When TiReS₄ (space group P-6m2, No. 187) (pressure: 6 GPa) is calculated with LDA, the density of states within about 0.2 eV of the Fermi energy is 0.756 states/eV per atom.
When Ge₅Si₂C (space group P3m1, No. 156) (+1.5% [11-20] uniaxial strain) is calculated with LDA, the average volume per atom is 18.7 Å³/atom.
We ran MEAM (force field) on rock-salt TiN (space group Fm-3m) (+1.2% biaxial strain in the (001) plane) (remark: without LO-TO splitting) and found that its highest-frequency Γ mode without LO–TO splitting is 492 cm⁻¹.
We ran LAK on Ti2CN (space group P4/mmm) and found that its average volume per atom is 10.1 Å³/atom.